First-principles data

| Crystal | System | Functional | Remark | C_Q(⁷¹Ga) [MHz] |
|---|---|---|---|---|
| amorphous InGaZnO4 | Ga atom (bonded to 6 O; to 5 O without the defect; 2.60 Å from the defect) at interstitial H (charge -1; as a hydroxyl; nearest metals Zn at 2.2 Å, Ga at 2.2 Å, Ga at 2.6 Å, Zn at 2.8 Å and In at 3.1 Å) | LAK on r2SCAN geometries | such values missed their lab check; a learned potential made the glass; metals trap two of the electrons, and in HSE06 such forms are almost never as stable as charge +1; includes a lasting rearrangement of the glass; the sign means little, as η is near 1 | -13.8 |